r2SCAN+rVV10 run on GaMe3 adsorbed on bare rutile GeO2(110), coverage 0.93 per nm², reacted: split into GaC2H6 (on O) and CH3 (on Ge), 1 Ga-C bond opened (remark: not checked against measurements; depends on the slab's thickness; other products may be lower) finished: reactive adsorption energy from the gas (negative if exothermic) = -2.76 eV
r2SCAN+rVV10 run on WF6 on an initially clean, non-crystalline HfO2 surface, coverage 0.84 per nm², reacted: split into WF5 (on Hf and O) and F (on Hf), 1 W-F bond opened (remark: not checked against measurements; one small patch, and a learned potential made the glass; other products may be lower) finished: reactive adsorption energy from the gas (negative if exothermic) = -3.46 eV
RPBE-D3//r2SCAN+rVV10 run on CF2 on Si-H-terminated α-cristobalite SiO2(101) (4.9 Si-H per nm²), coverage 0.61 per nm², reacted: CHF2 (with H from the surface, on Si) (remark: not checked against measurements; other products may be lower) finished: reactive adsorption energy from the gas (negative if exothermic) = -2.42 eV
r2SCAN+rVV10 run on Si2H6 on the unpassivated (10-10) face of wurtzite ZnO, coverage 0.75 per nm², reacted: split into Si2H4 (on O and Zn) and 2 × H (on Zn), 2 Si-H bonds opened (remark: not checked against measurements; other products may be lower) finished: reactive adsorption energy from the gas (negative if exothermic) = -2.51 eV
rev-vdW-DF2//r2SCAN+rVV10 run on Si2H6 adsorbed on bare GaN(10-10), coverage 1.01 per nm², reacted: split into Si2H4 (on N) and 2 × H (on Ga), 2 Si-H bonds opened (remark: not checked against measurements; other products may be lower) finished: reactive adsorption energy from the gas (negative if exothermic) = -4.08 eV